Simulation summary

At the DFT-r2SCAN level, Li replacing Al (Li_Al) in corundum (aluminium oxide) (q = -2) (remark: such values missed their lab check, which had only other elements) shows an aluminum 2p initial-state core-level shift (CLS) in binding energy with respect to the pristine crystal, for the one atom with the lower value among 2 inequivalent types 2.7 Å from the center of the defect of -1.23 eV, an Al 2p BE(defective) − BE(pristine), initial state only, 3-atom mean for the higher-valued of 2 kinds of site at 2.7 Å from the defect centre of -1.01 eV and a ΔEB(Al 2p) relative to the perfect crystal (initial state, mean of 3 atoms 3.1 Å from the defect centre) of -0.87 eV.

According to DFT-r2SCAN, C replacing Al (C_Al) in aluminum nitride (q = +1) (remark: such values missed their lab check, which had only other elements) has a ΔEB(Al 2p) relative to the perfect crystal (initial state, mean of 6 atoms 3.0 Å from the defect centre) of 0.62 eV and a ΔEB(Al 2p) relative to the perfect crystal (initial state, mean of 6 atoms 3.1 Å from the defect centre) of 0.69 eV.